Simulation summary

| formula | symmetry | system | functional | remark | result | lab value |
|---|---|---|---|---|---|---|
| β-LiO$_2$Rh | - | mobile electrons | r2SCAN + spin-orbit coupling | - | Seebeck coefficient (1e+18 cm⁻³ doping, 900 K) -797 μV/K; Seebeck coefficient (1e+19 cm⁻³ doping, 900 K) -599 μV/K; Seebeck coefficient (1e+20 cm⁻³ doping, 900 K) -401 μV/K; Seebeck coefficient (1e+21 cm⁻³ doping, 900 K) -208 μV/K | - |
| BNaO$_4$Si | #173 | - | HSE06 | - | ε$_∞$ 2.49; index of refraction (n) 1.58; linear birefringence 0.007; R (below E$_g$) 0.050; electronic part of the polarisability (α$_{el}$) 5.68 Å³ per formula unit | BNaO4Si (isometric): refractive index = 1.572 (at 589 nm) |
| CdSb-type zinc monoantimonide | - | - | r2SCAN + spin-orbit coupling | The undoped crystal's own electrons and holes change the coefficient by 10 μV/K or more up to 10¹⁹ per cm³ at 600 K and up to 10¹⁹ at 900 K, and the second set's often at heavier doping and lower temperature too. Those values, of which some even have their sign reversed, hang on the gap, and on giving electrons and holes the same relaxation time. r2SCAN usually makes a gap too narrow. HSE06 gives these bands a gap of 0.57 eV | intrinsic carrier density at 300 K 1.3e+16 cm^-3; intrinsic carrier density at 600 K 1.1e+18 cm^-3; intrinsic carrier density at 900 K 6.9e+18 cm^-3 | - |
| matlockite-type SrClF | P4/nmm | at 300 K | r2SCAN | - | heat-carrier mean free path (median) 8.7 nm; median group speed of heat-conducting phonon modes 2.3 km/s; κ-weighted median phonon relaxation time 3.9 ps | - |